At the DFT (r2SCAN) level, SnIn3RhBa (space group Pmma) shows an elastic constant C11 of 84.8 GPa, an elastic constant C12 of 36.9 GPa, an elastic constant C13 of 21.1 GPa, an elastic constant C22 of 95.2 GPa, an elastic constant C23 of 43.9 GPa and an elastic constant C33 of 62.1 GPa. At the DFT (r2SCAN) level, Pt2MgSc2 (space group P4/mbm) shows a formation enthalpy of -1.08 eV per atom.